formula, symmetry, system, functional, atomic volume [Å^3/atom]
NpNi2Ge2, P4/mmm, -, DFT (PBEsol), 15.3
TlPbBr3, Pnma, -, HSE06 hybrid DFT, 35.0
NbIrGa5, P4/mmm, at 15 GPa, r2SCAN meta-GGA, 15.0
TiAg6Al5, Cmmm, -, PET-OMat-S (machine-learned potential), 16.9